First-principles data

a-InGaZnO (In:Ga:Zn = 1:2:1), Ga atom (bonded to 4 O at 1.81 to 1.86 Å), quenched sample no. 5, free of defects / r2SCAN with semicore states (remark: such values missed their lab check; a learned potential made the glass) / quadrupole coupling C_Q of ⁷¹Ga -11.6 MHz
amorphous indium gallium oxide with an atomic In:Ga ratio of 1:5, Ga atom (bonded to 4 O at 1.82 to 1.86 Å), quenched sample no. 4, free of defects / LAK on r2SCAN geometries (remark: such values missed their lab check; a learned potential made the glass) / quadrupole coupling C_Q of ⁷¹Ga 27.5 MHz
a-InGaZnO (In:Ga:Zn = 3:2:1), Ga atom (bonded to 5 O; 2.29 Å from the defect) at an O vacancy (charge +2; the missing O was bonded to 1 In, 2 Ga and 1 Zn; nearest metals In at 2.3 Å, Ga at 2.3 Å, Ga at 2.4 Å, Zn at 2.9 Å and Ga at 3.0 Å) / DFT (r2SCAN) (remark: such values missed their lab check; a learned potential made the glass; the sign means little, as η is near 1) / quadrupole coupling C_Q of ⁷¹Ga -22.3 MHz / field-gradient asymmetry η 0.99
amorphous gallium zinc oxide with an atomic Ga:Zn ratio of 1:1, Ga atom (bonded to 4 O; 3.61 Å from the defect) at an O vacancy holding one H (charge +1; as H on metal; the missing O was bonded to 2 Ga and 1 Zn; nearest metals Ga at 1.8 Å, Ga at 2.7 Å, Zn at 3.0 Å, Zn at 3.5 Å and Ga at 3.6 Å) / LAK on r2SCAN geometries (remark: such values missed their lab check; a learned potential made the glass) / quadrupole coupling C_Q of ⁷¹Ga 19.9 MHz